## Cu₅Pd [C2/m], +1.6% biaxial strain in the (010) plane, other dimensions held
DFT (PBE) results
mean nearest-neighbour (NN) spacing: 2.602 angstrom
shortest center-to-vertex distance in the Pd coordination polyhedron: 2.640 angstrom
first-shell Pd bond distance (max.): 2.687 angstrom

## In₇NP₆ [Imm2], +2.4% shear strain between [010] and [001]
DFT (PBEsol) results
mean nearest-neighbour (NN) spacing: 2.434 angstrom
shortest center-to-vertex distance in the In coordination polyhedron: 2.185 angstrom
first-shell In bond distance (max.): 2.580 angstrom

## Al₃GaMg₂O₈ [C2/m], -2.4% biaxial strain in the (100) plane, other dimensions held
DFT (PBE) results
mean nearest-neighbour (NN) spacing: 1.839 angstrom
shortest center-to-vertex distance in the Ga coordination polyhedron: 1.958 angstrom
first-shell Ga bond distance (max.): 2.002 angstrom

## Pb₄SSeTe₂ [P4/mmm], +3% shear strain between [001] and [110]
DFT (r2SCAN) results
mean nearest-neighbour (NN) spacing: 3.164 angstrom
shortest center-to-vertex distance in the S coordination polyhedron: 3.164 angstrom
first-shell S bond distance (max.): 3.168 angstrom

## FeMnNi₂ [Pmmm], +2% biaxial strain in the (100) plane, other dimensions held
DFT (PBE) results
mean nearest-neighbour (NN) spacing: 2.558 angstrom
shortest center-to-vertex distance in the Mn coordination polyhedron: 2.582 angstrom
first-shell Mn bond distance (max.): 2.681 angstrom

## O₅Ta₂ [Cmmm], +4.5% uniaxial strain along [001], other dimensions held
DFT (PBE) results
mean nearest-neighbour (NN) spacing: 1.973 angstrom
shortest center-to-vertex distance in the Ta coordination polyhedron: 1.913 angstrom
first-shell Ta bond distance (max.): 2.221 angstrom

## Al₂CS [P3m1], -2.4% biaxial strain in the (11-20) plane, other dimensions held
DFT (PBEsol) results
mean nearest-neighbour (NN) spacing: 2.011 angstrom
shortest center-to-vertex distance in the Al coordination polyhedron: 1.888 angstrom
first-shell Al bond distance (max.): 1.992 angstrom

## N₂NbZr [Imma], +1% uniaxial strain along [100], other dimensions held
DFT (r2SCAN) results
mean nearest-neighbour (NN) spacing: 2.246 angstrom
shortest center-to-vertex distance in the Nb coordination polyhedron: 2.241 angstrom
first-shell Nb bond distance (max.): 2.260 angstrom